Computed values

1. tetragonal SnGeO2 (P4/nmm), +1% uniaxial strain along [100]: r2SCAN+rVV10 calculated Eg (direct) 2.254 eV
2. rhombohedral Pb3Zn2S5 (R3m): r2SCAN+rVV10 calculated Eg (direct) 1.412 eV
3. rhombohedral sodium disulfide (R3m): r2SCAN calculated Eg (direct) 1.483 eV
4. trigonal Ga2AlAs3 (P31m): HISS calculated Eg (direct) 1.849 eV
5. rhombohedral SrBi2O4 (R-3m): CAM-B3LYP calculated Eg (direct) 6.496 eV
6. triclinic MgAl2SeSTe2 (P1): LDA calculated Eg (direct) 1.814 eV
7. orthorhombic SrCaHgP2 (Cmc21): optB88-vdW calculated Eg (direct) 0.517 eV
8. tetragonal La2GeMoO8 (I-4), +2.4% biaxial strain in the (001) plane: optB88-vdW calculated Eg (direct) 2.614 eV
9. rock-salt cesium fluoride (Fm-3m), +0.75% biaxial strain in the (001) plane: vdW-DF2 calculated Eg (direct) 5.332 eV
10. ZrTiSnS6 (P3m1): MGGAC calculated Eg (direct) 1.000 eV
11. Bi4S3O4 (Amm2): LDA calculated Eg (direct) 1.527 eV
12. orthorhombic PH2F3 (Cmcm): RS-DDH calculated Eg (direct) 11.77 eV
13. tetragonal Li2YGaTe4 (I-4): SCAN+rVV10 calculated Eg (direct) 1.963 eV
14. rhombohedral CuAlSi2O6 (R32): HSE06 calculated Eg (direct) 3.352 eV
15. orthorhombic Sn2CN4 (Aea2), +1.2% uniaxial strain along [001]: DD-RSH-CAM calculated Eg (direct) 3.898 eV
16. LiMgP (R-3m): PBEsol calculated Eg (direct) 1.991 eV
17. CaAg2S2 (I41/amd): PBEsol calculated Eg (direct) 1.613 eV
18. InAlGa2TeSe3 (Cm), +1.6% biaxial strain in the (100) plane, other dimensions held: B1WC calculated Eg (direct) 1.219 eV
19. trigonal In5GaSe3S3 (P3m1): rMGGAC calculated Eg (direct) 1.739 eV
20. orthorhombic Sc3GaO6 (Cmc21), at 12 GPa: PBEsol0 calculated Eg (direct) 6.674 eV
21. orthorhombic Ti3Pt3GeSi2 (Imm2): HSE06 calculated Eg (direct) 1.832 eV
22. InP (P42/mnm): HSE06 calculated Eg (direct) 1.611 eV; vs experimental value: InP (F-43m): band gap 1.35 eV (300 K)
23. tetragonal MgAg2GeSe4 (I-4), +0.8% uniaxial strain along [100]: LDA calculated Eg (direct) 0.329 eV
24. rhombohedral Mg2Hg3Se3Te2 (R3m), -3% biaxial strain in the (0001) plane: B3PW91 calculated Eg (direct) 0.327 eV